Calculated properties

- bare monoclinic ZrO2(-111), Si atom (bonded to 2 H and 2 N, and to O of the surface) of intact adsorbed SiH2(NEt2)2, coverage 0.75 per nm²: PBEsol ΔSCF on r2SCAN+rVV10 geometries (remark: not checked against measurements) shift in Si 2p3/2 binding energy from Si bonded to 2 H and 2 N in gas-phase SiH2(NEt2)2 -0.14 eV
- clean (10-10) surface of AlN, Si atom (in H2ISi; bonded to 2 H and I, and to N of the surface) of reacted SiH2I2 (split into H2ISi (on Al and N) and I (on Al)), coverage 1.08 × 10¹⁴ cm⁻²: PBEsol ΔSCF on r2SCAN+rVV10 geometries (remark: not checked against measurements; other products may be lower) binding-energy shift ΔE_B of the Si 2p3/2 level from that of Si bound to 2 H and 2 I in gaseous SiH2I2 -1.66 eV
- fluorinated wurtzite ZnO(10-10) with 11.9 F per nm², Si atom (in C3H9Si; bonded to 3 C, and to F of the surface) of reacted SiMe3Cl (split into C3H9Si (on F) and Cl (on Zn)), coverage 0.75 × 10¹⁴ cm⁻²: PBEsol ΔSCF on r2SCAN+rVV10 geometries (remark: not checked against measurements; the surface is metastable, as it has a lower form; other products may be lower) Si 2p3/2 binding energy shift relative to Si bonded to 3 C and one Cl in gas-phase SiMe3Cl 0.17 eV